ωB97M-V//r²SCAN+rVV10 gives tricarbonyl(cycloheptatriene)molybdenum adsorbed on SiOCH model surface of methylated a-SiO2 (2.8 Si-CH3/nm², 1.4 OH/nm²) (1.45 nm² cell) (remark: not checked against measurements; one patch of a glass that a learned potential made; the slab may have a lower form) a molecular adsorption energy (negative if bound) of -0.85 eV.